Simulation summary

| Formula | Symmetry | Method | Result |
|---|---|---|---|
| CdZn5SeTe5 | P3m1 | LDA | calculated max. energy gap near EF 0.775 eV; calculated electronic gap between occupied and empty levels 0.775 eV |
| La4BiAs2Se | P2/m | r2SCAN+D3(BJ) | DOS within ~0.4 eV of EF 0.310 states/eV per atom |
| monoclinic PbSnSSe | C2/m | PET-OMat-S (machine-learned potential) | volume 27 Å³ per atom |
| tetragonal intermetallic Ti5NiGa4 | P4/mmm | PBEsol | DOS within ~0.2 eV of EF 0.771 states/eV per atom; modulus of rigidity (Hill average) 70.36 GPa; E_Hill 180.1 GPa; elastic stiffness coefficient c11 205.8 GPa; elastic stiffness coefficient c12 88.80 GPa; elastic stiffness coefficient c13 108.6 GPa |